DFT results

When Ti₈Si (001) in I4/mmm is calculated with r2SCAN meta-GGA, the surface energy is 1.88 J m⁻².
We ran r2SCAN meta-GGA on ZnScGaO₄ (101̄4) in R3m (remark: may be polar) and found that its surface energy is 1.48 J m⁻².
When ordered Cd₀.₁₂₅Zn₀.₈₇₅O (010) in Cm is calculated with r2SCAN meta-GGA, the surface energy is 1.39 J m⁻².
When DyFe₂Al (101̄0) in P3̄m1 is calculated with r2SCAN meta-GGA, the surface energy is 1.46 J m⁻².
When Mg₈FeIn₇F₄₀ (010) in C2 is calculated with r2SCAN meta-GGA, the surface energy is 0.50 J m⁻².
When scandium monocarbide (111) in Pnma is calculated with r2SCAN meta-GGA, the surface energy is 1.80 J m⁻².
When Na₂CuIn₂ (011̄8) in R3̄m is calculated with r2SCAN meta-GGA, the surface energy is 0.33 J m⁻².
We ran r2SCAN meta-GGA on Ca₂Au₅Zn₅ (011) in Pmmm and found that its surface energy is 0.95 J m⁻².
We ran r2SCAN+rVV10 on the (10-2) surface of CaGa(HPO4)(PO4)·2H2O in P21 (remark: perhaps lowered by a distortion) and found that its surface energy is 0.60 J m⁻².
When Li₅InSn (101̄1) in R3m is calculated with r2SCAN meta-GGA, the surface energy is 0.59 J m⁻².
When Zr₄RuPd (001) in P4/mmm is calculated with r2SCAN meta-GGA, the surface energy is 1.71 J m⁻².
When C15 TaV₂ (311) in Fd3̄m is calculated with r2SCAN meta-GGA, the surface energy is 2.85 J m⁻².
We ran r2SCAN+rVV10 on the (310) surface of spinel CdIn2Se4 in Fd-3m and found that its surface energy is 0.53 J m⁻².
When the (110) surface of Co12Pt17 in I-43m is calculated with r2SCAN meta-GGA, the surface energy is 1.78 J m⁻².
We ran r2SCAN meta-GGA on PbBiVO₅ (100) in P1̄ and found that its surface energy is 0.32 J m⁻².
We ran r2SCAN+U+rVV10 on the (011) surface of Ni2SbAsO6 in P-1 and found that its surface energy is 0.91 J m⁻².